Simulation summary

C7H7MgNO6 [C2/c, #15], mobile holes (h⁺) by r2SCAN+SOC (remark: The holes are so heavy that they may hop rather than move in bands, which the calculation assumes) → Seebeck coefficient at 900 K and a carrier concentration of 1e+18 cm⁻³ 827 μV K⁻¹, Seebeck coefficient at 900 K and a carrier concentration of 1e+19 cm⁻³ 629 μV K⁻¹, Seebeck coefficient at 900 K and a carrier concentration of 1e+20 cm⁻³ 430 μV K⁻¹, Seebeck coefficient at 900 K and a carrier concentration of 1e+21 cm⁻³ 232 μV K⁻¹
PbSnTe2 [R-3m, #166], n-type conduction by HSE06+SOC → Seebeck coefficient at 900 K and a carrier concentration of 1e+18 cm⁻³ 19 μV K⁻¹, Seebeck coefficient at 900 K and a carrier concentration of 1e+19 cm⁻³ -77 μV K⁻¹, Seebeck coefficient at 900 K and a carrier concentration of 1e+20 cm⁻³ -157 μV K⁻¹